Calculated properties

Compound, System, Method, Remark, Minimum E_seg with respect to an equivalent bulk CuAl2 site (negative if bound) [eV]
θ-CuAl2 (112)[1-10] symmetric tilt grain boundary with Mg replacing Al, 1.21 solute atoms per nm², r2SCAN meta-GGA, not checked against measurements; may include another fault beside the boundary; a lower structure may exist, -0.37